## HfNCl* → HfCl* + N* on the Hf/N-terminated HfN(100) surface
rev-vdW-DF2 results
stretched Hf-N bond length in the TS geometry (bond breaking): 3.74 Å
abs(ν_imag) at the TS, rigid slab: 44 1/cm
Q_ads^TS (Bader, net): -1.16 e
change in forward activation energy on including zero-point energy: -0.02 eV